Calculated properties

When As3 Co2 Fe2 P1 Pd4 (Fmm2) ([010], [001] shear strain component = +1.2%) is calculated with r²SCAN, the density of states within about 0.4 eV of the Fermi level is 0.744 states/eV per atom, the energy relative to the unstrained cell is 0.159 meV/atom and the shear stress is 0.329 GPa.